| crystal | space group | method | result |
|---|---|---|---|
| double perovskite WNiCa₂O₆ | - | r2SCAN+U shifted to the HSE06 gap | onset of direct absorption at 1 per μm 4.47 eV; calculated onset above band gap 0.19 eV; onset of direct absorption at 10 per μm 4.61 eV; direct absorption at 589 nm 0.00 per μm; efficiency of an ideal solar cell 0.5 μm thick by direct absorption 0.0 % |
| SrRh₂P₄O₁₄ | No. 2 | HSE06 | calculated least direct gap 3.54 eV; calculated band gap with spin-orbit coupling 3.46 eV |